First-principles data

1. cubic lanthanum sesquioxide, nitrogen substituting for oxygen (NO): HSE06 (remark: this charge state isn't settled) nearest-neighbour distance d_NN of N (neighbour: La), charge 0 2.45 angstrom, off-centre displacement of the N atom at charge 0 0.07 angstrom, nearest-neighbour distance d_NN of N (neighbour: La), charge -1 2.37 angstrom, off-centre displacement of the N atom at charge -1 0.01 angstrom